Calculated properties

AgAlIn<sub>2</sub>La (space group I-4m2, tetragonal); WC; DOS near E<sub>F</sub> (about ±0.2 eV): 0.284 states/eV per atom
SrAg3Al2 (space group P6/mmm), -1.5% uniaxial strain along [0001]; DFT-PBEsol; volume: 20.0 Å³ per atom